| compound | symmetry | case | theory | remark | vacuum work function [eV] |
|---|---|---|---|---|---|
| In₃SbTe₂ (IST) | P3̄m1 | (101̄0) facet, 14.9 Å film | r²SCAN | - | 4.5 |
| W₅Ag₂ | C2/m | (110) facet, 8.7 Å film | r²SCAN+SOC | - | 4.6 |
| K₂CuNbS₄ | Fddd | (100) facet, 6.9 Å film | GGA-PBEsol | - | 3.9 |
| ScCuB | Cmcm | (100) facet, 6.8 Å film | HSE06 | - | 4.0 |
| ordered PtGe₀.₅Sn₀.₅ | Pmmn | (001) facet, 13.7 Å film | HSE06 | doubtful | 4.5 |
| Ta₂Ni₃ | P4/nmm | (100) facet, 4.7 Å film | BLYP | - | 3.4 |
| Sr₈N₄O | F4̄3m | (001) facet, 10.8 Å film | vdW-DF-cx | - | 1.0 |
| VW₂CN₂ | P6̄m2 | (112̄0) facet, 8.5 Å film | r²SCAN+SOC | - | 4.7 |
| CaYSeS | R3m | (11-20) surface, 9.9 Å film | HISS | - | 2.3 |
| Hf₃Si | Pm3̄m | (111) facet, 4.9 Å film | r²SCAN+SOC | - | 4.1 |
| Ag₃Cu | P6̄m2 | (112̄0) facet, 4.2 Å film | HSE06 | doubtful | 4.2 |
| U₂O₂Te | I4/mmm | (101) facet, 11.1 Å film | GGA-PBEsol | doubtful | 2.5 |